DFT results

Calculations on H<sub>i</sub><sup>×</sup> in intermetallic Co<sub>5</sub>Pt<sub>7</sub> (Cm) (36-atom cell) with PBEsol yield a largest shift of a host atom of 0.067 Å.

When undoped ZrBaO3 (cubic perovskite, Pm-3m) is measured, the band gap is 5.3 eV. Calculations on H<sub>O</sub> in cubic ZrBaO<sub>3</sub> (1 in 24) with PBEsol yield a calculated widest gap near the Fermi level of 3.238 eV and a calculated gap between filled and empty levels of 0.000 eV.

With PBEsol, we obtain for v<sub>Ga</sub><sup>×</sup> in barium gallium silicide (BaGa<sub>2</sub>Si<sub>2</sub>) (Cmcm) (30-atom cell) a density of states within about 0.4 eV of the Fermi level of 0.270 states/eV per atom.

Calculations on a (110)-cut slab of intermetallic MnAu<sub>2</sub>Zn (about 9 Å thick, with Pt for the outermost Au) with HSE06 yield a work function of 4.63 eV.

Calculations on Au substituting for Ga in HfCuGaAl (Pmmm) (1 in 8) with HSE06 yield a substitution energy of 0.46 eV.

Calculations on Pd<sub>B</sub> in wurtzite BP (1 in 36) with HSE06 yield a calculated gap between filled and empty levels of 0.000 eV.

With GAM, we obtain for barium lanthanum ruthenium oxide (BaLa<sub>2</sub>RuO<sub>6</sub>) (R-3) (remark: doubtful) a calculated widest gap near the Fermi level of 1.048 eV.

With r²SCAN, we obtain for v<sub>F</sub><sup>×</sup> in LiBrF<sub>4</sub> (I-4) (48-atom cell) a net spin moment of the cell of 1 μB and a largest spin moment on one atom of 0.352 μB.

With PBEsol, we obtain for a (10-11) slab of intermetallic Ti<sub>4</sub>Ir<sub>2</sub>Co (R-3m) (10.9 Å film) a net magnetic moment of 0.00 μB per atom.

With mBEEF, we obtain for a (110) slab of gallium aluminum germanide (GaAlGe) (F-43m) (8.8 Å film) (remark: doubtful) a work function of 4.52 eV.

With r²SCAN, we obtain for a neutral Si vacancy (next to 2 Pd, 6 Sc and 1 Si) in Sc5Pd4Si6 (C2/m) (30-atom cell) a density of states within about 0.4 eV of the Fermi level of 0.429 states/eV per atom.

With r²SCAN, we obtain for a (100) slab of strontium gold copper silicide (SrAuCuSi<sub>2</sub>) (I-4m2) (8.5 Å film) a density of states within about 0.2 eV of the Fermi level of 0.354 states/eV per atom.